Relaxed structures from a DFT study of MoH2Cp2 adsorbed on Si-terminated tetragonal MoSi2(112) precovered with 6.1 Cl per nm²

They can include metastable forms and reference structures, such as a clean host or a free molecule. Learned potentials proposed many of the starting structures, and made any amorphous part.

A slab (C10Cl10H12Mo33Si80), relaxed in rev-vdW-DF2 with the first 64 atoms held:
145
Lattice="12.8556 0 0 -0.0108 12.8556 0 0 0 30" pbc="T T F"
Si 0.033 0.033 6
Si 6.461 0.033 6
Si 3.244 3.247 6
Si 9.672 3.247 6
Si 0.028 6.461 6
Si 6.456 6.461 6
Si 3.239 9.675 6
Si 9.667 9.675 6
Si 4.03 0.817 6.673
Si 10.458 0.817 6.673
Si 0.814 4.031 6.673
Si 7.242 4.031 6.673
Si 4.025 7.245 6.673
Si 10.453 7.245 6.673
Si 0.808 10.459 6.673
Si 7.236 10.459 6.673
Mo 1.63 1.631 7.321
Mo 8.058 1.631 7.321
Mo 4.841 4.845 7.321
Mo 11.269 4.845 7.321
Mo 1.624 8.059 7.321
Mo 8.052 8.059 7.321
Mo 4.836 11.273 7.321
Mo 11.263 11.273 7.321
Si 5.657 2.445 7.968
Si 12.085 2.445 7.968
Si 2.44 5.659 7.968
Si 8.868 5.659 7.968
Si 5.652 8.873 7.968
Si 12.079 8.873 7.968
Si 2.435 12.087 7.968
Si 8.863 12.087 7.968
Si 0.015 0.015 8.641
Si 6.443 0.015 8.641
Si 3.226 3.229 8.641
Si 9.654 3.229 8.641
Si 0.01 6.443 8.641
Si 6.438 6.443 8.641
Si 3.221 9.657 8.641
Si 9.649 9.657 8.641
Mo 4.042 0.829 9.289
Mo 10.47 0.829 9.289
Mo 0.826 4.043 9.289
Mo 7.253 4.043 9.289
Mo 4.037 7.257 9.289
Mo 10.465 7.257 9.289
Mo 0.82 10.471 9.289
Mo 7.248 10.471 9.289
Si 1.642 1.643 9.937
Si 8.069 1.643 9.937
Si 4.853 4.857 9.937
Si 11.281 4.857 9.937
Si 1.636 8.071 9.937
Si 8.064 8.071 9.937
Si 4.847 11.285 9.937
Si 11.275 11.285 9.937
Si 5.639 2.427 10.609
Si 12.066 2.427 10.609
Si 2.422 5.641 10.609
Si 8.85 5.641 10.609
Si 5.633 8.855 10.609
Si 12.061 8.855 10.609
Si 2.417 12.069 10.609
Si 8.845 12.069 10.609
Mo 6.45 0.017 11.248
Mo 3.232 3.232 11.238
Mo 0.01 6.446 11.243
Mo 9.656 9.651 11.24
Mo 0.021 0.024 11.281
Mo 9.673 3.238 11.274
Mo 6.438 6.441 11.262
Mo 3.221 9.668 11.274
Si 10.382 0.902 11.84
Si 4.036 0.847 11.881
Si 0.838 4.029 11.878
Si 7.228 4.01 11.865
Si 4.026 7.247 11.857
Si 10.459 7.223 11.853
Si 7.229 10.461 11.892
Si 0.849 10.481 12.04
Si 11.31 11.068 12.495
Si 1.643 1.646 12.604
Si 4.802 4.801 12.677
Si 11.293 4.845 12.727
Si 1.6 8.041 12.676
Si 8.044 8.06 12.748
Si 4.843 11.268 12.731
Si 8.057 1.615 12.798
Mo 5.629 2.416 13.139
Mo 2.432 5.648 13.119
Mo 8.838 5.653 13.113
Mo 8.851 12.039 13.112
Mo 12.136 2.432 13.194
Mo 5.649 8.848 13.162
Mo 12.009 8.763 13.173
Mo 2.435 12.111 13.206
Si 6.486 0.017 13.801
Si 9.417 3.363 13.822
Si 0.081 6.423 13.811
Si 6.461 6.432 13.829
Si 3.318 9.539 13.808
Si 9.639 9.65 13.804
Si 11.197 0.07 13.888
Si 3.436 3.389 14.273
Si 0.961 3.94 14.447
Si 10.389 7.139 14.442
Si 0.582 0.465 14.472
Si 4.101 0.721 14.485
Si 7.082 4.075 14.521
Si 4.066 7.085 14.463
Si 7.26 10.449 14.57
Si 1.784 10.753 15.112
Cl 10.749 2.727 15.406
Cl 12.758 9.675 15.442
H 8.854 0.069 15.627
H 6.981 7.909 16.231
Cl 3.975 3.854 16.286
H 6.487 11.434 16.293
H 8.711 9.795 16.35
Cl 0.638 4.282 16.503
Cl 3.718 7.159 16.543
H 4.911 9.632 16.476
Cl 4.352 0.569 16.588
Cl 0.609 0.778 16.57
Cl 7.431 4.055 16.618
Cl 10.464 7.156 16.568
C 8.812 12.57 16.657
H 10.627 11.248 16.776
C 6.772 8.543 17.09
Cl 2.368 10.674 17.111
C 5.671 9.438 17.224
Mo 7.64 10.689 17.303
C 9.762 11.695 17.262
H 7.039 0.808 17.482
C 7.863 0.116 17.641
C 7.549 8.605 18.284
H 8.451 8.031 18.475
C 5.758 10.062 18.495
C 9.377 11.527 18.617
H 5.071 10.817 18.871
C 8.206 12.319 18.852
C 6.917 9.544 19.154
H 9.88 10.894 19.346
H 7.672 12.401 19.795
H 7.258 9.817 20.149

A slab (C10Cl10H12Mo33Si80), relaxed in rev-vdW-DF2 with the first 64 atoms held:
145
Lattice="12.8556 0 0 -0.0108 12.8556 0 0 0 30" pbc="T T F"
Si 0.033 0.033 6
Si 6.461 0.033 6
Si 3.244 3.247 6
Si 9.672 3.247 6
Si 0.028 6.461 6
Si 6.456 6.461 6
Si 3.239 9.675 6
Si 9.667 9.675 6
Si 4.03 0.817 6.673
Si 10.458 0.817 6.673
Si 0.814 4.031 6.673
Si 7.242 4.031 6.673
Si 4.025 7.245 6.673
Si 10.453 7.245 6.673
Si 0.808 10.459 6.673
Si 7.236 10.459 6.673
Mo 1.63 1.631 7.321
Mo 8.058 1.631 7.321
Mo 4.841 4.845 7.321
Mo 11.269 4.845 7.321
Mo 1.624 8.059 7.321
Mo 8.052 8.059 7.321
Mo 4.836 11.273 7.321
Mo 11.263 11.273 7.321
Si 5.657 2.445 7.968
Si 12.085 2.445 7.968
Si 2.44 5.659 7.968
Si 8.868 5.659 7.968
Si 5.652 8.873 7.968
Si 12.079 8.873 7.968
Si 2.435 12.087 7.968
Si 8.863 12.087 7.968
Si 0.015 0.015 8.641
Si 6.443 0.015 8.641
Si 3.226 3.229 8.641
Si 9.654 3.229 8.641
Si 0.01 6.443 8.641
Si 6.438 6.443 8.641
Si 3.221 9.657 8.641
Si 9.649 9.657 8.641
Mo 4.042 0.829 9.289
Mo 10.47 0.829 9.289
Mo 0.826 4.043 9.289
Mo 7.253 4.043 9.289
Mo 4.037 7.257 9.289
Mo 10.465 7.257 9.289
Mo 0.82 10.471 9.289
Mo 7.248 10.471 9.289
Si 1.642 1.643 9.937
Si 8.069 1.643 9.937
Si 4.853 4.857 9.937
Si 11.281 4.857 9.937
Si 1.636 8.071 9.937
Si 8.064 8.071 9.937
Si 4.847 11.285 9.937
Si 11.275 11.285 9.937
Si 5.639 2.427 10.609
Si 12.066 2.427 10.609
Si 2.422 5.641 10.609
Si 8.85 5.641 10.609
Si 5.633 8.855 10.609
Si 12.061 8.855 10.609
Si 2.417 12.069 10.609
Si 8.845 12.069 10.609
Mo 3.226 3.227 11.237
Mo 9.656 9.651 11.24
Mo 0.019 0.024 11.288
Mo 6.45 0.019 11.253
Mo 9.671 3.239 11.279
Mo 0.012 6.447 11.251
Mo 6.436 6.441 11.267
Mo 3.225 9.67 11.283
Si 4.024 0.862 11.895
Si 10.386 0.902 11.852
Si 0.858 4.006 11.879
Si 7.242 4.008 11.869
Si 10.457 7.23 11.853
Si 4.021 7.259 11.865
Si 7.237 10.461 11.893
Si 0.852 10.483 12.049
Si 4.836 4.831 12.539
Si 11.308 11.081 12.484
Si 1.619 1.628 12.556
Si 11.285 4.856 12.723
Si 1.609 8.037 12.677
Si 8.038 8.06 12.739
Si 4.852 11.264 12.714
Si 8.053 1.621 12.793
Mo 5.609 2.43 13.149
Mo 2.443 5.616 13.133
Mo 8.839 5.658 13.12
Mo 8.867 12.039 13.114
Mo 12.128 2.454 13.201
Mo 12.008 8.777 13.175
Mo 5.648 8.85 13.168
Mo 2.446 12.109 13.215
Si 9.412 3.372 13.829
Si 6.463 6.436 13.844
Si 0.035 6.491 13.809
Si 3.316 9.534 13.822
Si 9.636 9.655 13.798
Si 6.526 12.849 13.804
Si 11.251 0.077 13.89
Si 3.641 3.631 14.286
Si 0.637 0.533 14.489
Si 4.253 0.557 14.491
Si 7.074 4.069 14.535
Si 0.663 4.233 14.464
Si 4.058 7.077 14.484
Si 10.315 7.213 14.453
Si 7.285 10.422 14.582
Si 1.791 10.767 15.125
Cl 10.714 2.688 15.418
Cl 12.752 9.705 15.438
H 8.811 0.097 15.684
H 8.66 9.711 16.309
H 6.556 11.47 16.349
Cl 3.79 3.733 16.382
H 7.078 7.803 16.358
H 5.022 9.558 16.352
H 10.625 11.157 16.55
Cl 4.463 0.483 16.602
Cl 0.704 0.878 16.577
Cl 7.362 4.076 16.641
Cl 0.494 4.417 16.551
Cl 3.751 7.122 16.573
Cl 10.414 7.225 16.579
C 8.857 12.536 16.689
Cl 2.364 10.669 17.125
C 9.827 11.598 17.144
C 6.812 8.484 17.163
C 5.722 9.4 17.166
Mo 7.681 10.648 17.321
H 7.201 0.755 17.745
C 8.014 0.033 17.783
C 7.503 8.612 18.4
C 5.723 10.099 18.404
C 9.566 11.341 18.514
H 8.386 8.047 18.687
H 5.014 10.873 18.687
C 8.449 12.146 18.911
H 10.115 10.645 19.144
C 6.823 9.605 19.172
H 8.015 12.185 19.907
H 7.093 9.921 20.176

A slab (C10Cl10H12Mo33Si80), relaxed in rev-vdW-DF2 with the first 64 atoms held:
145
Lattice="12.8556 0 0 -0.0108 12.8556 0 0 0 30" pbc="T T F"
Si 0.033 0.033 6
Si 6.461 0.033 6
Si 3.244 3.247 6
Si 9.672 3.247 6
Si 0.028 6.461 6
Si 6.456 6.461 6
Si 3.239 9.675 6
Si 9.667 9.675 6
Si 4.03 0.817 6.673
Si 10.458 0.817 6.673
Si 0.814 4.031 6.673
Si 7.242 4.031 6.673
Si 4.025 7.245 6.673
Si 10.453 7.245 6.673
Si 0.808 10.459 6.673
Si 7.236 10.459 6.673
Mo 1.63 1.631 7.321
Mo 8.058 1.631 7.321
Mo 4.841 4.845 7.321
Mo 11.269 4.845 7.321
Mo 1.624 8.059 7.321
Mo 8.052 8.059 7.321
Mo 4.836 11.273 7.321
Mo 11.263 11.273 7.321
Si 5.657 2.445 7.968
Si 12.085 2.445 7.968
Si 2.44 5.659 7.968
Si 8.868 5.659 7.968
Si 5.652 8.873 7.968
Si 12.079 8.873 7.968
Si 2.435 12.087 7.968
Si 8.863 12.087 7.968
Si 0.015 0.015 8.641
Si 6.443 0.015 8.641
Si 3.226 3.229 8.641
Si 9.654 3.229 8.641
Si 0.01 6.443 8.641
Si 6.438 6.443 8.641
Si 3.221 9.657 8.641
Si 9.649 9.657 8.641
Mo 4.042 0.829 9.289
Mo 10.47 0.829 9.289
Mo 0.826 4.043 9.289
Mo 7.253 4.043 9.289
Mo 4.037 7.257 9.289
Mo 10.465 7.257 9.289
Mo 0.82 10.471 9.289
Mo 7.248 10.471 9.289
Si 1.642 1.643 9.937
Si 8.069 1.643 9.937
Si 4.853 4.857 9.937
Si 11.281 4.857 9.937
Si 1.636 8.071 9.937
Si 8.064 8.071 9.937
Si 4.847 11.285 9.937
Si 11.275 11.285 9.937
Si 5.639 2.427 10.609
Si 12.066 2.427 10.609
Si 2.422 5.641 10.609
Si 8.85 5.641 10.609
Si 5.633 8.855 10.609
Si 12.061 8.855 10.609
Si 2.417 12.069 10.609
Si 8.845 12.069 10.609
Mo 3.23 3.225 11.241
Mo 6.445 6.442 11.246
Mo 0.015 6.45 11.242
Mo 9.652 9.655 11.235
Mo 0.018 0.027 11.271
Mo 6.445 0.014 11.251
Mo 9.674 3.239 11.268
Mo 3.219 9.662 11.286
Si 10.379 0.905 11.83
Si 4.043 0.815 11.868
Si 7.241 4.008 11.852
Si 0.802 4.056 11.869
Si 4.022 7.247 11.857
Si 10.486 7.213 11.86
Si 7.22 10.459 11.895
Si 0.849 10.476 12.04
Si 11.303 11.076 12.489
Si 1.627 1.647 12.626
Si 4.85 4.84 12.698
Si 1.565 8.014 12.677
Si 8.053 8.068 12.725
Si 4.824 11.249 12.749
Si 8.07 1.621 12.817
Si 11.329 4.892 12.788
Mo 5.633 2.432 13.126
Mo 2.447 5.616 13.109
Mo 8.839 5.646 13.111
Mo 8.834 12.039 13.116
Mo 12.127 2.44 13.209
Mo 5.647 8.834 13.165
Mo 11.992 8.776 13.182
Mo 2.43 12.12 13.205
Si 6.446 0.036 13.805
Si 3.283 3.239 13.811
Si 9.468 3.363 13.823
Si 6.513 6.45 13.812
Si 3.296 9.465 13.831
Si 9.611 9.674 13.799
Si 11.132 0.084 13.893
Si 0.236 6.581 14.208
Si 0.523 0.409 14.449
Si 0.941 3.965 14.449
Si 10.292 7.233 14.434
Si 4.028 0.805 14.491
Si 7.099 4.041 14.484
Si 4.172 6.907 14.466
Si 7.16 10.52 14.578
Si 1.778 10.738 15.096
Cl 12.631 9.911 15.395
Cl 10.775 2.749 15.452
H 8.711 0.146 15.628
Cl 0.667 6.991 16.262
H 8.531 9.941 16.284
H 7.145 7.887 16.354
H 4.917 9.416 16.381
H 6.261 11.522 16.381
Cl 1.077 3.782 16.533
Cl 0.405 0.518 16.576
Cl 4.135 0.968 16.605
Cl 7.221 4.032 16.602
Cl 4.165 6.624 16.559
Cl 10.129 7.281 16.552
C 8.634 12.665 16.662
H 10.463 11.371 16.868
Cl 2.401 10.632 17.085
C 6.821 8.537 17.163
C 5.647 9.34 17.18
Mo 7.476 10.78 17.308
C 9.576 11.814 17.317
H 6.827 0.902 17.413
C 7.654 0.223 17.609
C 7.513 8.735 18.39
C 5.596 10.038 18.419
H 8.453 8.265 18.664
H 4.819 10.736 18.717
C 9.152 11.675 18.662
C 7.965 12.458 18.843
C 6.749 9.656 19.172
H 9.639 11.067 19.421
H 7.399 12.553 19.767
H 7.005 10.005 20.169

A slab (C10Cl10H12Mo33Si80), relaxed in rev-vdW-DF2 with the first 64 atoms held:
145
Lattice="12.8556 0 0 -0.0108 12.8556 0 0 0 30" pbc="T T F"
Si 0.033 0.033 6
Si 6.461 0.033 6
Si 3.244 3.247 6
Si 9.672 3.247 6
Si 0.028 6.461 6
Si 6.456 6.461 6
Si 3.239 9.675 6
Si 9.667 9.675 6
Si 4.03 0.817 6.673
Si 10.458 0.817 6.673
Si 0.814 4.031 6.673
Si 7.242 4.031 6.673
Si 4.025 7.245 6.673
Si 10.453 7.245 6.673
Si 0.808 10.459 6.673
Si 7.236 10.459 6.673
Mo 1.63 1.631 7.321
Mo 8.058 1.631 7.321
Mo 4.841 4.845 7.321
Mo 11.269 4.845 7.321
Mo 1.624 8.059 7.321
Mo 8.052 8.059 7.321
Mo 4.836 11.273 7.321
Mo 11.263 11.273 7.321
Si 5.657 2.445 7.968
Si 12.085 2.445 7.968
Si 2.44 5.659 7.968
Si 8.868 5.659 7.968
Si 5.652 8.873 7.968
Si 12.079 8.873 7.968
Si 2.435 12.087 7.968
Si 8.863 12.087 7.968
Si 0.015 0.015 8.641
Si 6.443 0.015 8.641
Si 3.226 3.229 8.641
Si 9.654 3.229 8.641
Si 0.01 6.443 8.641
Si 6.438 6.443 8.641
Si 3.221 9.657 8.641
Si 9.649 9.657 8.641
Mo 4.042 0.829 9.289
Mo 10.47 0.829 9.289
Mo 0.826 4.043 9.289
Mo 7.253 4.043 9.289
Mo 4.037 7.257 9.289
Mo 10.465 7.257 9.289
Mo 0.82 10.471 9.289
Mo 7.248 10.471 9.289
Si 1.642 1.643 9.937
Si 8.069 1.643 9.937
Si 4.853 4.857 9.937
Si 11.281 4.857 9.937
Si 1.636 8.071 9.937
Si 8.064 8.071 9.937
Si 4.847 11.285 9.937
Si 11.275 11.285 9.937
Si 5.639 2.427 10.609
Si 12.066 2.427 10.609
Si 2.422 5.641 10.609
Si 8.85 5.641 10.609
Si 5.633 8.855 10.609
Si 12.061 8.855 10.609
Si 2.417 12.069 10.609
Si 8.845 12.069 10.609
Mo 9.66 9.652 11.247
Mo 0.021 0.02 11.263
Mo 6.449 0.018 11.252
Mo 3.227 3.232 11.265
Mo 9.673 3.241 11.274
Mo 6.433 6.438 11.261
Mo 0.022 6.451 11.266
Mo 3.224 9.658 11.283
Si 10.396 0.897 11.848
Si 0.765 4.102 11.837
Si 4.059 0.847 11.895
Si 7.234 4.007 11.867
Si 4.027 7.246 11.866
Si 10.451 7.222 11.852
Si 7.238 10.464 11.892
Si 0.851 10.467 12.037
Si 1.658 1.475 12.481
Si 11.305 11.11 12.488
Si 4.817 4.812 12.62
Si 11.267 4.82 12.737
Si 1.608 8.038 12.694
Si 8.033 8.057 12.699
Si 4.848 11.256 12.715
Si 8.075 1.628 12.813
Mo 8.826 5.65 13.111
Mo 8.854 12.041 13.116
Mo 5.633 2.427 13.167
Mo 12.136 2.403 13.18
Mo 2.489 5.638 13.199
Mo 12.003 8.803 13.17
Mo 5.667 8.855 13.165
Mo 2.449 12.077 13.21
Si 6.509 0.013 13.801
Si 9.474 3.358 13.849
Si 6.497 6.422 13.832
Si 12.635 6.515 13.807
Si 3.328 9.503 13.825
Si 9.62 9.67 13.806
Si 1.493 3.329 13.948
Si 11.132 0.082 13.961
Si 0.55 0.395 14.45
Si 4.185 0.611 14.493
Si 3.735 3.512 14.486
Si 7.134 4.019 14.521
Si 4.207 7.054 14.463
Si 10.195 7.301 14.456
Si 7.24 10.494 14.588
Si 1.79 10.72 15.118
Cl 1.075 5.9 15.421
Cl 12.733 9.695 15.435
Cl 10.867 2.842 15.461
H 8.724 0.238 15.69
H 6.985 8.005 16.278
H 6.528 11.483 16.283
H 8.738 9.877 16.406
Cl 0.673 0.904 16.521
H 4.922 9.733 16.528
Cl 4.377 0.541 16.605
Cl 3.81 3.845 16.563
Cl 7.401 4.044 16.628
Cl 3.949 7.147 16.558
Cl 10.379 7.253 16.581
H 10.597 11.427 16.668
C 8.756 12.713 16.71
C 6.784 8.642 17.136
Cl 2.333 10.678 17.132
C 9.756 11.839 17.222
C 5.685 9.539 17.274
Mo 7.662 10.776 17.347
H 7.006 0.865 17.675
C 7.855 0.19 17.761
C 7.563 8.701 18.33
H 8.46 8.121 18.523
C 5.775 10.164 18.542
C 9.457 11.601 18.589
H 5.093 10.923 18.918
C 8.283 12.353 18.923
C 6.935 9.644 19.2
H 10.016 10.95 19.257
H 7.806 12.386 19.899
H 7.278 9.913 20.195

A slab (C10Cl10H12Mo33Si80, net moment 0.5 μB), relaxed in rev-vdW-DF2 with the first 64 atoms held:
145
Lattice="12.8556 0 0 -0.0108 12.8556 0 0 0 30" pbc="T T F"
Si 0.033 0.033 6
Si 6.461 0.033 6
Si 3.244 3.247 6
Si 9.672 3.247 6
Si 0.028 6.461 6
Si 6.456 6.461 6
Si 3.239 9.675 6
Si 9.667 9.675 6
Si 4.03 0.817 6.673
Si 10.458 0.817 6.673
Si 0.814 4.031 6.673
Si 7.242 4.031 6.673
Si 4.025 7.245 6.673
Si 10.453 7.245 6.673
Si 0.808 10.459 6.673
Si 7.236 10.459 6.673
Mo 1.63 1.631 7.321
Mo 8.058 1.631 7.321
Mo 4.841 4.845 7.321
Mo 11.269 4.845 7.321
Mo 1.624 8.059 7.321
Mo 8.052 8.059 7.321
Mo 4.836 11.273 7.321
Mo 11.263 11.273 7.321
Si 5.657 2.445 7.968
Si 12.085 2.445 7.968
Si 2.44 5.659 7.968
Si 8.868 5.659 7.968
Si 5.652 8.873 7.968
Si 12.079 8.873 7.968
Si 2.435 12.087 7.968
Si 8.863 12.087 7.968
Si 0.015 0.015 8.641
Si 6.443 0.015 8.641
Si 3.226 3.229 8.641
Si 9.654 3.229 8.641
Si 0.01 6.443 8.641
Si 6.438 6.443 8.641
Si 3.221 9.657 8.641
Si 9.649 9.657 8.641
Mo 4.042 0.829 9.289
Mo 10.47 0.829 9.289
Mo 0.826 4.043 9.289
Mo 7.253 4.043 9.289
Mo 4.037 7.257 9.289
Mo 10.465 7.257 9.289
Mo 0.82 10.471 9.289
Mo 7.248 10.471 9.289
Si 1.642 1.643 9.937
Si 8.069 1.643 9.937
Si 4.853 4.857 9.937
Si 11.281 4.857 9.937
Si 1.636 8.071 9.937
Si 8.064 8.071 9.937
Si 4.847 11.285 9.937
Si 11.275 11.285 9.937
Si 5.639 2.427 10.609
Si 12.066 2.427 10.609
Si 2.422 5.641 10.609
Si 8.85 5.641 10.609
Si 5.633 8.855 10.609
Si 12.061 8.855 10.609
Si 2.417 12.069 10.609
Si 8.845 12.069 10.609
Mo 3.231 3.237 11.248
Mo 6.437 6.443 11.245
Mo 0.025 0.016 11.26
Mo 6.444 0.02 11.262
Mo 9.668 3.224 11.295
Mo 0.01 6.445 11.259
Mo 3.213 9.67 11.273
Mo 9.66 9.66 11.262
Si 4.008 7.247 11.849
Si 4.035 0.825 11.866
Si 0.801 4.025 11.85
Si 7.232 4.019 11.857
Si 10.462 7.232 11.864
Si 7.212 10.464 11.855
Si 10.463 0.816 11.955
Si 0.83 10.456 12.007
Si 11.301 11.188 12.58
Si 1.653 1.669 12.731
Si 11.265 4.85 12.741
Si 4.842 4.851 12.67
Si 1.6 8.043 12.691
Si 8.038 8.073 12.716
Si 4.835 11.267 12.747
Si 8.044 1.586 12.756
Mo 5.623 2.434 13.127
Mo 12.119 2.432 13.148
Mo 2.438 5.632 13.143
Mo 8.82 5.67 13.118
Mo 5.625 8.842 13.118
Mo 8.825 12.016 13.145
Mo 12.011 8.781 13.184
Mo 2.41 12.11 13.181
Si 0.056 0.067 13.825
Si 3.308 3.261 13.83
Si 9.342 3.375 13.826
Si 0.069 6.41 13.827
Si 6.474 6.488 13.823
Si 3.292 9.544 13.836
Si 9.634 9.649 13.824
Si 6.476 0.028 13.858
Si 0.959 3.851 14.414
Si 4.029 0.779 14.486
Si 6.983 4.139 14.496
Si 4.102 7.088 14.458
Si 10.324 7.195 14.464
Si 7.221 10.328 14.46
Si 10.695 12.519 14.661
Si 1.734 10.872 15.132
Cl 10.701 2.644 15.346
Cl 0.023 9.549 15.458
Cl 0.908 3.727 16.532
Cl 4.116 1.052 16.577
Cl 7.027 4.155 16.604
Cl 4.189 7.24 16.574
Cl 10.416 7.2 16.571
Cl 7.233 10.314 16.56
Cl 10.884 12.227 16.725
Cl 2.261 11.019 17.129
H 1.478 6.469 17.273
H 3.416 4.673 17.659
C 1.145 6.735 18.273
C 3.474 4.576 18.739
H 12.343 5.265 18.657
H 2.474 8.473 18.788
C 0.099 6.093 19.006
C 1.678 7.792 19.075
H 2.044 2.896 19.17
H 4.991 6.14 19.291
C 2.747 3.639 19.537
C 4.307 5.355 19.601
Mo 2.096 5.777 20.119
C 12.842 6.756 20.261
C 0.958 7.802 20.304
C 3.133 3.841 20.893
C 4.094 4.896 20.933
H 12.132 6.517 21.046
H 1.113 8.491 21.127
H 1.25 5.153 21.442
H 2.581 6.603 21.511
H 2.769 3.281 21.749
H 4.585 5.274 21.824

A slab (C10Cl10H12Mo33Si80, net moment 0.5 μB), relaxed in rev-vdW-DF2 with the first 64 atoms held:
145
Lattice="12.8556 0 0 -0.0108 12.8556 0 0 0 30" pbc="T T F"
Si 0.033 0.033 6
Si 6.461 0.033 6
Si 3.244 3.247 6
Si 9.672 3.247 6
Si 0.028 6.461 6
Si 6.456 6.461 6
Si 3.239 9.675 6
Si 9.667 9.675 6
Si 4.03 0.817 6.672
Si 10.458 0.817 6.672
Si 0.814 4.031 6.672
Si 7.242 4.031 6.672
Si 4.025 7.245 6.672
Si 10.453 7.245 6.672
Si 0.808 10.459 6.672
Si 7.236 10.459 6.672
Mo 1.63 1.631 7.32
Mo 8.058 1.631 7.32
Mo 4.841 4.845 7.32
Mo 11.269 4.845 7.32
Mo 1.624 8.059 7.32
Mo 8.052 8.059 7.32
Mo 4.836 11.273 7.32
Mo 11.263 11.273 7.32
Si 5.657 2.445 7.968
Si 12.085 2.445 7.968
Si 2.44 5.659 7.968
Si 8.868 5.659 7.968
Si 5.652 8.873 7.968
Si 12.079 8.873 7.968
Si 2.435 12.087 7.968
Si 8.863 12.087 7.968
Si 0.015 0.015 8.641
Si 6.443 0.015 8.641
Si 3.226 3.229 8.641
Si 9.654 3.229 8.641
Si 0.01 6.443 8.641
Si 6.438 6.443 8.641
Si 3.221 9.657 8.641
Si 9.649 9.657 8.641
Mo 4.042 0.829 9.289
Mo 10.47 0.829 9.289
Mo 0.826 4.043 9.289
Mo 7.253 4.043 9.289
Mo 4.037 7.257 9.289
Mo 10.465 7.257 9.289
Mo 0.82 10.471 9.289
Mo 7.248 10.471 9.289
Si 1.642 1.643 9.937
Si 8.069 1.643 9.937
Si 4.853 4.857 9.937
Si 11.281 4.857 9.937
Si 1.636 8.071 9.937
Si 8.064 8.071 9.937
Si 4.848 11.285 9.937
Si 11.275 11.285 9.937
Si 5.639 2.427 10.609
Si 12.066 2.427 10.609
Si 2.422 5.641 10.609
Si 8.85 5.641 10.609
Si 5.633 8.855 10.609
Si 12.061 8.855 10.609
Si 2.417 12.068 10.609
Si 8.844 12.068 10.609
Mo 3.231 3.237 11.247
Mo 6.437 6.443 11.246
Mo 0.025 0.016 11.26
Mo 6.444 0.02 11.262
Mo 9.668 3.223 11.295
Mo 0.009 6.445 11.259
Mo 3.213 9.67 11.273
Mo 9.66 9.66 11.262
Si 4.008 7.247 11.849
Si 4.036 0.825 11.866
Si 0.801 4.025 11.851
Si 7.232 4.019 11.857
Si 10.462 7.232 11.864
Si 7.212 10.463 11.855
Si 10.463 0.816 11.956
Si 0.83 10.456 12.007
Si 11.3 11.188 12.58
Si 1.653 1.669 12.729
Si 11.265 4.85 12.741
Si 4.842 4.852 12.67
Si 1.6 8.043 12.693
Si 8.037 8.072 12.716
Si 4.835 11.267 12.748
Si 8.045 1.587 12.757
Mo 5.623 2.435 13.126
Mo 12.119 2.432 13.149
Mo 2.438 5.631 13.142
Mo 8.82 5.67 13.117
Mo 5.625 8.841 13.119
Mo 8.825 12.015 13.145
Mo 12.01 8.781 13.184
Mo 2.411 12.11 13.18
Si 0.056 0.068 13.824
Si 3.309 3.261 13.828
Si 9.345 3.376 13.825
Si 0.068 6.411 13.829
Si 6.474 6.486 13.823
Si 3.292 9.546 13.837
Si 9.633 9.651 13.823
Si 6.475 0.029 13.858
Si 0.964 3.844 14.416
Si 4.028 0.781 14.486
Si 6.986 4.137 14.496
Si 4.103 7.086 14.459
Si 10.313 7.205 14.464
Si 7.218 10.33 14.46
Si 10.695 12.52 14.661
Si 1.729 10.877 15.128
Cl 10.702 2.645 15.348
Cl 0.02 9.551 15.458
Cl 0.931 3.699 16.534
Cl 4.118 1.055 16.575
Cl 7.033 4.152 16.603
Cl 4.182 7.226 16.575
Cl 10.391 7.215 16.57
Cl 7.235 10.315 16.561
Cl 10.884 12.228 16.726
Cl 2.247 11.046 17.127
H 1.446 6.44 17.212
H 3.379 4.704 17.765
C 1.063 6.748 18.181
H 12.275 5.264 18.566
H 2.334 8.538 18.666
C 3.396 4.662 18.851
C -0.003 6.121 18.899
C 1.538 7.855 18.951
H 1.974 2.982 19.308
H 4.865 6.278 19.386
C 2.651 3.753 19.665
C 4.182 5.497 19.706
Mo 1.946 5.906 20.113
C 12.669 6.845 20.111
C 0.761 7.912 20.144
H 11.928 6.631 20.874
H 0.864 8.647 20.936
C 2.978 4.028 21.024
C 3.921 5.1 21.049
H 1.055 5.336 21.431
H 2.358 6.813 21.478
H 2.587 3.506 21.891
H 4.368 5.531 21.939
